First-principles data

1. atomic H adsorbed on Ni/Si-terminated NiSi(111) precovered with 1.9 acac per nm², 1.54 nm² cell, acac: acetylacetonate: r²SCAN+rVV10//rev-vdW-DF2 (remark: the same calculation in rev-vdW-DF2 missed its lab check on clean surfaces) H2(g)-referenced formation energy -0.71 eV
2. 2H-MoS2 in P63/mmc, molybdenum-site potassium (K_Mo): HSE06 (remark: not converged with the cell's size) (-/0) CTL above the VBM 0.28 eV, (-/0) CTL below the CBM 1.17 eV
3. dissociative ionization of gaseous SiClI into SiI + Cl⁺ + 2 e⁻ by electron impact: CCSD(T)//ωB97X-D3(BJ) (remark: not checked against measurements) 0 K thermochemical threshold energy 17.14 eV
4. O2* → 2 O* on acac-precovered Ir(111) (3.1 acac/nm²), 1.61 nm² cell, acac: acetylacetonate: r²SCAN+rVV10//rev-vdW-DF2 (remark: the same calculation in rev-vdW-DF2 missed its lab check on clean surfaces' barriers; the layer rearranges into a lower form than its reference; an adsorbed state may be short-lived; the layer has a lower arrangement that the search missed; the barrier may be far too high, as the path may not begin at the reactant's lowest pose; counts from the reactant's rearranged layer; the top may be too high, as its layer is in a higher form than the reactant's; the search may have missed a lower arrangement of the layer) forward barrier Ea,fwd, referenced to the adsorbed reactant 0.36 eV
5. amorphous Al2O3 with 7.2 OH per nm², reaction Mo(CO)6 → Mo(CO)5* + CO at a full inhibitor layer of butylphosphonic acid (bound by BuPO3H2 + OH* → PC4H10O3* + H2O; 5.4 per nm²), less one molecule per cell,, 1.11 nm² cell: r²SCAN+rVV10 (remark: not checked against measurements; from a constrained structure, not a true saddle; one patch of a glass that a learned potential made; the reference layer relaxed to a lower form; the slab has a lower form) transition-state energy relative to the separated reactants 4.25 eV, transition-state energy relative to the adsorbed state 4.87 eV
6. the gas-phase ion-pair formation e⁻ + WHF5 → WHF4⁺ + F⁻ + e⁻: B2GP-PLYP-D3(BJ)//ωB97X-D3(BJ) (remark: not checked against measurements) 0 K thermochemical threshold energy 9.87 eV
7. Pd2Si in P-62m, interstitial nitrogen atom (N_i), p(N2) = 1 bar, compound formation neglected: PBEsol on rescaled r²SCAN geometries (remark: not checked against measurements) log10 of the nitrogen solubility (atoms per host atom) at 100 °C -30.9, log10 of the nitrogen solubility (atoms per host atom) at 400 °C -19.1, log10 of the nitrogen solubility (atoms per host atom) at 800 °C -13.6
8. the reaction AlH2Br* → AlH2* + Br* on Al-terminated Al3Ti(110): optB88-vdW//rev-vdW-DF2 (remark: this method puts whole depositions too far uphill) reaction energy relative to isolated adsorbed species, without coadsorbate interactions 0.25 eV